Computed values

Within r²SCAN, V_O with 2 N substituting for 2 adjacent O, near the amorphous HfO2/amorphous In2O3 interface (5.4 Å into the amorphous HfO2 from interface 1) (remark: one site in one model; shallow levels aren't counted; the defect moves or rebonds away from this site; includes a wider rearrangement of the stack) is found to have a charge state stable throughout the band gap of amorphous In2O3 of 4 e.